Simulation summary

With PBEsol, we obtain for a sheet of Ge4P2BrCl (+6% uniaxial strain in its plane, at right angles to a shortest lattice vector, other dimensions held) an energy relative to the unstrained cell of 7.881 meV/atom and a uniaxial stress, positive in tension of 2.111 N/m. With PBEsol, we obtain for rutile SnO2 (+1.5% uniaxial strain along [100]) an energy relative to the unstrained cell of 0.910 meV/atom and a uniaxial stress, positive in tension of 1.710 GPa. Calculations on WMoS4 in Pm (+1% biaxial strain in the (001) plane, other dimensions held) with PET-OMAD-S+D3(BJ) (machine-learned potential) yield an energy relative to the unstrained cell of 3.255 meV/atom and a mean in-plane stress, positive in tension of 3.120 GPa. Calculations on rock-salt LiH (-0.8% uniaxial strain along [111]) with PBEsol yield an energy relative to the unstrained cell of 0.253 meV/atom and a uniaxial stress, positive in tension of -0.812 GPa. Calculations on tetragonal TiTaCo6 in P4/mmm (+1.2% uniaxial strain along [100]) with EAM (force field) yield an energy relative to the unstrained cell of 0.584 meV/atom and a uniaxial stress, positive in tension of 1.261 GPa. With MACE-MPA-0 (machine-learned potential), we obtain for monoclinic SnGeSi2O8 in Pm (+1.6% uniaxial strain along [001]) an energy relative to the unstrained cell of 1.709 meV/atom and a uniaxial stress, positive in tension of 3.596 GPa. With SevenNet-0 (machine-learned potential), we obtain for hexagonal CaPd5 in P6/mmm (-0.8% biaxial strain in the (0001) plane) an energy relative to the unstrained cell of 1.245 meV/atom and a mean in-plane stress, positive in tension of -1.372 GPa. With MACE-MPA-0 (machine-learned potential), we obtain for orthorhombic RhCo3 in Cmmm (+3% shear strain between [001] and [010]) an energy relative to the unstrained cell of 4.690 meV/atom and a shear stress of 4.168 GPa. Calculations on Ge5Si3 in Pmm2 (-0.75% uniaxial strain along [100]) with MACE-MPA-0 (machine-learned potential) yield an energy relative to the unstrained cell of 0.447 meV/atom and a uniaxial stress, positive in tension of -0.869 GPa. Calculations on rhombohedral InAlO3 in R3 (-1% biaxial strain in the (0001) plane) with MACE-MPA-0 (machine-learned potential) yield an energy relative to the unstrained cell of 2.868 meV/atom and a mean in-plane stress, positive in tension of -4.015 GPa. Calculations on a two-dimensional structure of SnGeSb4Te8 (+1.6% uniaxial strain in its plane, at right angles to a shortest lattice vector) with PET-OMat-S (machine-learned potential) yield an energy relative to the unstrained cell of 0.935 meV/atom and a uniaxial stress, positive in tension of 0.809 N/m. Calculations on InGaCdO4 in R3m (+6.75% shear strain between [1-100] and [11-20]) with PBE yield an energy relative to the unstrained cell of 7.697 meV/atom and a shear stress of 2.736 GPa. Calculations on rhombohedral Li2TaNbO6 in R-3 (-1% biaxial strain in the (0001) plane) with PBEsol yield an energy relative to the unstrained cell of 1.921 meV/atom and a mean in-plane stress, positive in tension of -2.527 GPa. Calculations on orthorhombic YTlBr4 in Cmmm (+2.25% uniaxial strain along [001], other dimensions held) with PBEsol yield an energy relative to the unstrained cell of 1.878 meV/atom and a uniaxial stress, positive in tension of 0.752 GPa. With r2SCAN, we obtain for tetragonal ordered Mg0.25Zn0.75O in I-42m (-3% biaxial strain in the (100) plane) an energy relative to the unstrained cell of 7.557 meV/atom and a mean in-plane stress, positive in tension of -3.566 GPa. Calculations on ceria (CeO2) in Fm-3m (+1% uniaxial strain along [110]) with PBE yield an energy relative to the unstrained cell of 0.594 meV/atom and a uniaxial stress, positive in tension of 1.497 GPa. Calculations on zinc-blende GaP in F-43m (-2% biaxial strain in the (001) plane) with r2SCAN+D4 yield an energy relative to the unstrained cell of 7.917 meV/atom and a mean in-plane stress, positive in tension of -3.246 GPa. With CHGNet 0.3.0 (machine-learned potential), we obtain for orthorhombic SrPbTi2O6 in Pmm2 (-2.25% biaxial strain in the (010) plane, other dimensions held) an energy relative to the unstrained cell of 8.657 meV/atom and a mean in-plane stress, positive in tension of -5.063 GPa. With PBE+D3(BJ), we obtain for monoclinic Sb2S3 in C2/m (-4.5% uniaxial strain along [100], other dimensions held) an energy relative to the unstrained cell of 7.949 meV/atom and a uniaxial stress, positive in tension of -2.666 GPa. With PET-MAD-S 1.6 (machine-learned potential), we obtain for Ti4AlN3 in P63/mmc (-2% biaxial strain in the (0001) plane) an energy relative to the unstrained cell of 11.38 meV/atom and a mean in-plane stress, positive in tension of -8.273 GPa. With PET-OMAD-S (machine-learned potential), we obtain for rhombohedral BaSnF6 in R-3 (+1.5% biaxial strain in the (0001) plane) an energy relative to the unstrained cell of 1.595 meV/atom and a mean in-plane stress, positive in tension of 1.075 GPa. Calculations on rhombohedral Hg2Zn5S6Te in R3m (+2% biaxial strain in the (0001) plane) with PBEsol yield an energy relative to the unstrained cell of 5.203 meV/atom and a mean in-plane stress, positive in tension of 2.145 GPa. With PET-OMat-S+D3(BJ) (machine-learned potential), we obtain for hexagonal AlBNAs in P-6m2 (+1% biaxial strain in the (0001) plane) an energy relative to the unstrained cell of 4.893 meV/atom and a mean in-plane stress, positive in tension of 4.986 GPa. Calculations on tetragonal ZrSi4GeN8 in I-4 (+1.6% biaxial strain in the (001) plane) with MACE-MPA-0 (machine-learned potential) yield an energy relative to the unstrained cell of 2.463 meV/atom and a mean in-plane stress, positive in tension of 2.170 GPa.